3C-SiC, interstitial C (C(i)), 3C polytype, charge 0, spin 1, about D2d symmetry, nucleus: C with 1 C at 1.37 Å and 2 Si at 1.78 Å, part of the defect and with the most spin, mean of 2 alike; HSE06 hybrid DFT; smallest-magnitude principal value of the ¹³C hyperfine tensor -2.07 MHz; ¹³C hyperfine tensor eigenvalue with the second-largest absolute value -14.7 MHz; largest-magnitude principal component of the carbon-13 HFC tensor 74.1 MHz; core-polarization correction to the ¹³C Fermi-contact hyperfine coupling -39.6 MHz